Computed values

O vacancy trapping two H in amorphous InGaZnO4 prepared by cooling at 3 K/ps, averaged over sites by HISS + transition-state theory with r²SCAN prefactors (remark: a learned potential made the glass; not checked against measurements; in r2SCAN it would probably ionise first at some sites) → log10 of the lowest-barrier hop's rate per second (charge 0, from two H on metals to H2, at 100 °C) -5.3, log10 of the lowest-barrier hop's rate per second (charge 0, from two H on metals to H2, at 250 °C) 0.0, log10 of the lowest-barrier hop's rate per second (charge 0, from two H on metals to H2, at 400 °C) 3.0